compound, symmetry, theory, incompressibility [GPa], experiment
Co2AlSi2, P-3m1, r2SCAN, 197, -
Al₂TeO₆, "P-31m, no. 162", r2SCAN, 249, -
titanium(IV) oxide, "Pbcn, no. 60", r2SCAN, 203, TiO2 (phase not stated): bulk modulus 214 GPa
BaRhPd7Bi24, R3, r2SCAN+rVV10, 70, -
Rh₂AcSi₂, "P2₁/c, no. 14", r2SCAN, 131, -
VRu3, C2/m, r2SCAN, 287, -
Au₁₇Pt₂₇ZrB₆, "P3m1, no. 156", LDA, 244, -
Sc₇NiS₆, "R-3, no. 148", r2SCAN, 94, -
Be₄TeSe₃, "Pmn2₁, no. 31", r2SCAN, 73, -
La₅Si₄, "P4₁2₁2, no. 92", r2SCAN, 59, -
SrNi2P4, I4/mmm, r2SCAN, 112, -
Au₂Pt₁₀Zr₃, "P3m1, no. 156", PBEsol, 239, -
Hf₄BaN₆, "Cmmm, no. 65", r2SCAN, 165, -
Zr₂Sc₁₃N₁₆, "I4/mmm, no. 139", r2SCAN, 203, -
Pd₃NiTe₄Se₄, "P3m1, no. 156", r2SCAN+rVV10, 68, -
CuLi₂I₃, "Cmc2₁, no. 36", r2SCAN, 21, -
Na₄B₃H₁₂Br, "P-42m, no. 111", r2SCAN+rVV10, 24, -
Hg₂Ta₃Sc₂C₄, "R-3m, no. 166", r2SCAN, 156, -
GaScS₃, "Cmc2₁, no. 36", r2SCAN, 27, -
CoCu6Sn6Sb2, P-3m1, r2SCAN, 77, -
Zn₂Cu₆Os₆Ru₃NiH₂, "P3m1, no. 156", r2SCAN, 234, -
In₇Te₈Cl₅, "P1, no. 1", r2SCAN+rVV10, 14, -
CsAgHg2Si2Te6, P-1, r2SCAN+rVV10, 15, -
Li3LaN2, P-3m1, r2SCAN, 100, -
FeCu₇Bi₂₄O₄₈, "C2, no. 5", r2SCAN+U, 41, -
ThCuYTe₄, "P2/m, no. 10", r2SCAN+D4, 27, -
Sn₂HgCaP₂, "P-3m1, no. 164", r2SCAN+rVV10, 37, -
GaPtMgLi, "P-3m1, no. 164", r2SCAN+rVV10, 74, -
IrSn2Si, P21/c, r2SCAN, 99, -
GaZr₆Sc₃Ge₇Te, "Pmmn, no. 59", r2SCAN+rVV10, 96, -
ZrHf₂ScC₂N₂, "R-3m, no. 166", r2SCAN, 240, -
MgF2, Pnma, r2SCAN+rVV10, 45, "MgF2 (rutile, P42/mnm): bulk modulus 99.57 GPa (polycrystal, 298 K, isothermal, ultrasonic pulse)"